Calculations on Cu1 Ga1 Mn1(10-10) (space group #189) (20.1 Å film) with r2SCAN+rVV10 yield a net moment of 1.27 μB per atom.